First-principles data

As measured, CaAl4O7 (C2/c) has a density of 2.91 g/cm³ (293 K). r2SCAN predicts that grossite calcium dialuminate has a ρ_calc of 2.90 g/cm^3, an energy above the convex hull of competing phases of 3 meV per atom and a cohesive energy Ec of 6.34 eV per atom.
r2SCAN+U+rVV10 gives Cr5Si2O12 (space group No. 2) a ρ_calc of 4.22 g/cm^3 and an energy above the convex hull of competing phases of 46 meV per atom.
r2SCAN+rVV10 gives Be4Te3Se (space group No. 121) a ρ_calc of 4.92 g/cm^3, an energy above the convex hull of competing phases of 22 meV per atom and a cohesive energy Ec of 3.78 eV per atom.
r2SCAN gives Na3Al2V3O12 (space group Ia-3d) a ρ_calc of 3.51 g/cm^3, an energy above the convex hull of competing phases of -16 meV per atom and a cohesive energy Ec of 5.64 eV per atom.
r2SCAN gives NdTbGaAlO6 (space group No. 2) a ρ_calc of 7.56 g/cm^3 and an energy above the convex hull of competing phases of 29 meV per atom.
r2SCAN predicts that Sr2MgCdAs2Se (space group P2/m) has a ρ_calc of 4.76 g/cm^3, an energy above the convex hull of competing phases of -3 meV per atom and a cohesive energy Ec of 3.47 eV per atom.
r2SCAN gives W3GaSi5 (space group C2) a ρ_calc of 10.31 g/cm^3, an energy above the convex hull of competing phases of 55 meV per atom, a cohesive energy Ec of 5.78 eV per atom and a DOS at EF of 0.24 per eV per atom.
r2SCAN+rVV10 predicts that Cs2ThRu4Si2P2 (space group No. 139) has a ρ_calc of 5.91 g/cm^3, an energy above the convex hull of competing phases of 8 meV per atom, a cohesive energy Ec of 5.47 eV per atom and a DOS at EF of 0.43 per eV per atom.